1. galena (lead monosulfide), +2.4% uniaxial strain along [001], other dimensions held: PET-OMat-S (machine-learned potential) energy relative to the unstrained cell 5.132 meV/atom, uniaxial stress, positive in tension 2.421 GPa
2. MoWO6 in P4mm, +3% uniaxial strain along [100], other dimensions held: DFT-PBEsol energy relative to the unstrained cell 11.54 meV/atom, uniaxial stress, positive in tension 9.104 GPa
3. Ba1 Mg2 P2 in P-3m1, +1.2% biaxial strain in the (10-10) plane: DFT-PBE energy relative to the unstrained cell 2.431 meV/atom, mean in-plane stress, positive in tension 1.272 GPa
4. Ti5C2N3 in I4/mmm, +1.5% uniaxial strain along [001]: GFN1-xTB (tight binding) energy relative to the unstrained cell 2.218 meV/atom, uniaxial stress, positive in tension 4.625 GPa
5. 3C-carborundum, +3% biaxial strain in the (111) plane: Tersoff (force field) energy relative to the unstrained cell 30.67 meV/atom, mean in-plane stress, positive in tension 15.86 GPa
6. Ca1 Li1 Mg2 in P4/mmm, +3.6% biaxial strain in the (001) plane: DFT-PBE (remark: doubtful) energy relative to the unstrained cell 8.793 meV/atom
7. ordered Mg0.5Zn0.5O in R-3m, +1.2% biaxial strain in the (0001) plane: optB88-vdW energy relative to the unstrained cell 3.331 meV/atom, mean in-plane stress, positive in tension 4.241 GPa
8. Cd5 S3 Se3 Zn1 in P3m1, +1% biaxial strain in the (0001) plane: DFT (LDA) energy relative to the unstrained cell 1.302 meV/atom, mean in-plane stress, positive in tension 0.950 GPa
9. C1 N1 Ti2 in P4/mmm, +0.5% biaxial strain in the (100) plane: GFN1-xTB (tight binding) energy relative to the unstrained cell 0.847 meV/atom, mean in-plane stress, positive in tension 2.213 GPa
10. C2 Cu1 Fe7 in P4/mmm, -1.5% biaxial strain in the (001) plane: DFT-PBE (remark: doubtful: it includes the strain energy of another functional's geometry) energy relative to the unstrained cell 40.03 meV/atom
11. gallium monoarsenide (GaAs), +1.5% biaxial strain in the (001) plane, other dimensions held: rSCAN energy relative to the unstrained cell 5.189 meV/atom, mean in-plane stress, positive in tension 2.395 GPa
12. Ag5 Cu1 Sn2 in P21/m, +2.4% uniaxial strain along [001]: PET-OMat-S (machine-learned potential) energy relative to the unstrained cell 0.796 meV/atom, uniaxial stress, positive in tension 0.717 GPa